Crystal, Space group, Method, Average phonon-limited current spin polarization [%], "Phonon-limited current spin polarization P, maximized over direction [%]", Absolute value of the average spin polarisation of the phonon-limited current [%], Phonon-limited electrical resistivity at 300 K in the lowest-resistivity direction [uOhm cm]
MgMnPd6, "I4mm, no. 107", GGA-PBEsol, 24, 29, 24, 16.45
YMo2Fe5Co5, "P-1, no. 2", GGA-PBEsol, 53, 63, 53, 65.04
Ni, Fm-3m, GGA-PBEsol, 74, 74, 74, 1.68
YCo3Ni2, "P6/mmm, no. 191", GGA-PBEsol, 79, 86, 79, 12.34